Calculated properties

| compound | symmetry | case | functional | remark | result |
|---|---|---|---|---|---|
| Si(OEt)4 adsorbed on bare cubic TaN(100), distorted | - | coverage 0.65 per nm², intact | rev-vdW-DF2 | the same calculation in r2SCAN+rVV10 missed its lab check; the thin slab distorts; the surface is metastable, as it has a lower form | adsorption energy (negative if bound) -2.97 eV |
| YF<sub>3</sub> (bulk) | Pnma | etch reaction YF3(s) + 3 Hhfac(g) → Y(hfac)3(g) + 3 HF(g) | r2SCAN+rVV10 | - | overall reaction energy per atom removed 2.98 eV |
| the reaction CH3O* → HCHO* + H* on Ru(10-11) | - | - | rev-vdW-DF2 | this method missed its lab check | activation barrier from the adsorbed reactant 0.73 eV |
| otherwise adsorbate-free GaN(11-20) surface | - | reaction H2(g) + CH3* → H* + CH4(g) (exchange with a surface group; the molecule's H atom bonds to the surface group's C atom, and the rest of the molecule stays on the surface) at a surface Ga atom, neighbouring N capped by H, 1.14 nm² simulation cell | ωB97M-V//r2SCAN+rVV10 | not checked against measurements | transition-state energy (relative to the separated reactants) 1.33 eV; reverse barrier (from the adsorbed products) 1.41 eV |
| the gas-phase dissociative ionization e⁻ + Si(NMe2)2(OiPr) → Si(NMe2)2 + OiPr⁺ (rearranged) + 2 e⁻ | - | - | r2SCAN-D4//ωB97X-D3(BJ) | not checked against measurements | thermochemical threshold energy at 0 K 8.73 eV |
| CoSi<sub>2</sub> | Fm-3m | self-supporting film (orientation (100), thickness 0.71 nm), 5 atomic layers thick, Si-terminated top and bottom, top side covered with 7.1 ordered O adatoms per nm², current in the [001] direction at 300 K | RPBE on rescaled r2SCAN geometries | not checked against measurements | ballistic conductance per width (Fermi level shifted by -0.2 eV) 6.30 G₀/nm; ballistic conductance per width (Fermi level shifted by -0.1 eV) 6.62 G₀/nm; ballistic conductance per width (Fermi level shifted by +0.1 eV) 5.71 G₀/nm; ballistic conductance per width (Fermi level shifted by +0.2 eV) 5.70 G₀/nm |
| α-cristobalite SiO<sub>2</sub> (101) with silanol number α<sub>OH</sub> = 4.9 nm⁻² (single silanols) | - | Si atom (in a molecule with no bond to the surface; bonded to N and 3 C; one of 2 alike) of intact adsorbed SiMe3(NHSiMe3), at a coverage of 0.61/nm² | r2SCAN+rVV10 | - | bond length Si-N 1.77 Å; shortest bond length Si-C 1.86 Å; longest bond length Si-C 1.87 Å; height above the adsorbate-free surface's top heavy atom 2.4 Å |
| bare W(110) slab | - | reaction Hf(NMe2)4 → C8H23HfN4* + H* (by C-H scission; Hf(NMe2)4 = tetrakis(dimethylamido)hafnium) at a full inhibitor layer of ethanol (bound by EtOH → C2H5O* + ½ H2; 6.7 per nm²), less one molecule per cell,, 1.48 nm² supercell | optB88-vdW//r2SCAN+rVV10 | not checked against measurements; the reference layer relaxed to a lower form | transition-state energy (relative to the separated reactants) 0.61 eV; shift of the transition-state energy by the inhibitor (inhibited less uninhibited surface, each at its best site) 3.53 eV; reaction energy (from the separated reactants to the adsorbed products) 0.58 eV |